{"formula": "Ba2Te3O8", "sg": "C2/c, no. 15", "xc": "r2SCAN+rVV10", "modulus of hydrostatic compression [GPa]": 12.9}
{"formula": "V4Ge2N", "sg": "Pbam, no. 55", "xc": "r²SCAN", "average Bader charge of V [e]": 0.95, "average Bader charge of Ge [e]": -1.01, "average Bader charge of N [e]": -1.77}
{"formula": "(NH4)3Ta2(NH)3Cl7", "sg": "Cmcm", "xc": "r2SCAN+rVV10", "formation energy per atom [eV per atom]": -0.81}
{"formula": "Ba2MgFeO6", "sg": "Fm-3m, no. 225", "xc": "r2SCAN+U", "Fe–O nearest-neighbor distance [angstrom]": 1.87, "Mg–O nearest-neighbor distance [angstrom]": 2.12, "Ba–O nearest-neighbor distance [angstrom]": 2.82}
{"formula": "Mn2CuZn12", "sg": "Pmmm, no. 47", "xc": "r²SCAN", "DOS at E_F [per eV per atom]": 0.30}
{"formula": "C7H13N3O3", "sg": "P21, no. 4", "xc": "r2SCAN+rVV10", "electron effective mass m_e* along the b direction [m_e]": 10, "electron effective mass along a direction 9° from [10−1] [m_e]": 20}
{"formula": "Ba2Ir3PtSb4", "sg": "P-4m2", "xc": "r²SCAN", "ρ_calc [g/cc]": 10.9}
{"formula": "ZrTi2Te", "sg": "Cmcm", "xc": "r²SCAN", "unscreened free-carrier plasma energy ħω_p [eV]": 2.05, "lowest unscreened intraband plasma energy over electric-field directions [eV]": 1.89, "energy of the lowest plasmon mode [eV]": 17.95, "solar absorptance of an opaque sample [%]": 44, "luminous transmittance T_lum for a 10 nm thin film [%]": 24, "hyperbolic spectral bandwidth Δ(ħω) [eV]": 0.00}
{"formula": "Y3Rh2In3", "sg": "P-62m, no. 189", "xc": "r²SCAN", "DOS at E_F [per eV per atom]": 0.55}
{"formula": "CoIrGa2", "sg": "P4/mmm, no. 123", "xc": "r²SCAN", "net magnetization [T]": 0.14, "spin polarization P at the Fermi energy [%]": 20}
{"formula": "BaAsN", "sg": "P-6m2, no. 187", "xc": "r2SCAN+rVV10 shifted to the HSE06 gap", "calculated blueshift of the absorption onset from the bandgap [eV]": 0.40, "direct absorption onset at α = 10 μm⁻¹ [eV]": 1.07, "α_direct at λ = 589 nm [per μm]": 45, "maximum theoretical PV efficiency for a 0.5-micrometer-thick absorber (direct absorption only) [%]": 7.8}
{"formula": "Np3Se4", "sg": "I-43d, no. 220", "xc": "r²SCAN", "real part of the dielectric constant at a wavelength of 633 nm": 6.5, "optical dielectric constant (imaginary part, 633 nm)": 6.4}
{"formula": "Hf2FeRu", "sg": "P4/mmm, no. 123", "xc": "r²SCAN", "total magnetic moment per atom [μ_B/atom]": 0.00}
{"formula": "ZnSnP4O12", "sg": "C2/c", "xc": "r²SCAN", "formation energy per atom [eV per atom]": -2.11}
{"formula": "Cs3PdCl5", "sg": "P4/mbm, no. 127", "xc": "r2SCAN+rVV10 shifted to the HSE06 gap", "direct absorption onset at α = 1 μm⁻¹ [eV]": 3.51, "calculated blueshift of the absorption onset from the bandgap [eV]": 0.04, "direct absorption onset at α = 10 μm⁻¹ [eV]": 4.69, "α_direct at λ = 589 nm [per μm]": 0.00, "maximum theoretical PV efficiency for a 0.5-micrometer-thick absorber (direct absorption only) [%]": 0.8}
{"formula": "Ba3CaAm2O9", "sg": "P-3m1, no. 164", "xc": "r²SCAN", "hole eff. mass (ab plane) [m_e]": 2.6, "hole mass parallel to the c-axis [m_e]": 27}
{"formula": "Mg2Mn(PO4)2", "sg": "P21/c, no. 14", "xc": "r2SCAN+U shifted to the HSE06 gap", "n (λ = 589 nm, E at 57° to a)": 1.57, "refractive index n along [010] at λ = 589 nm": 1.59, "refractive index (589 nm, 26° from c)": 1.59}
{"formula": "Y4RhAu3", "sg": "P4/mmm, no. 123", "xc": "r²SCAN", "reflectance dip wavelength [nm]": 480, "R_min at the reflectivity dip [%]": 30}
{"formula": "MgHf5", "sg": "P-62m", "xc": "r²SCAN", "interband contribution to ε_2 at 0.5 eV": 57, "interband contribution to ε_2 at 0.75 eV": 48, "interband contribution to ε_2 at 1 eV": 45, "interband contribution to ε_2 at 1.25 eV": 37, "interband contribution to ε_2 at 1.5 eV": 27, "interband contribution to ε_2 at 2 eV": 20}
{"formula": "Mg5Ga3", "sg": "Fmmm, no. 69", "xc": "r²SCAN", "average Bader charge of Mg [e]": 1.38, "average Bader charge of Ga [e]": -2.30}
{"formula": "NaLi2PuCl8", "sg": "P-1, no. 2", "xc": "r2SCAN+rVV10", "net magnetization [T]": 0.12}
{"formula": "C16H10Br2O3", "sg": "P-1, no. 2", "xc": "r²SCAN", "non-SOC r2SCAN band gap [eV]": 2.71}
{"formula": "Ta2WTe4Se2", "sg": "P3m1, no. 156", "xc": "r2SCAN+rVV10", "number of electrons in occupied 5p states per Te atom": 4.2, "barycentre of the filled part of the Te 5p band referenced to the Fermi energy [eV]": -2.87, "number of electrons in occupied 4p states per Se atom": 4.3, "barycentre of the filled part of the Se 4p band referenced to the Fermi energy [eV]": -3.91}
{"formula": "51R-carborundum", "observed": "SiC (4H, P63mc): hole mass = 0.66 m_e (in the basal plane, uppermost valence band, optically detected cyclotron resonance); SiC (6H, P63mc): hole mass = 1.85 m_e (along c)", "xc": "r²SCAN", "hole eff. mass (ab plane) [m_e]": 1.2, "hole mass parallel to the c-axis [m_e]": 2.9}